Computed values

[DFT (r2SCAN)] amorphous InGaZnO₄ (a-InGaZnO₄), O atom (bonded to 1 In, 2 Ga and 1 Zn; 2.85 Å from the defect) at an O vacancy (charge 0; the missing O was bonded to 2 Ga and 1 Zn; nearest metals Ga at 1.4 Å, Ga at 1.5 Å, Zn at 2.8 Å, In at 2.9 Å and In at 3.4 Å) (remark: such values missed their lab check; a learned potential made the glass; includes a lasting rearrangement of the glass; the sign means little, as η is near 1): quadrupole coupling C_Q of ¹⁷O = 2.96 MHz, field-gradient asymmetry η = 0.94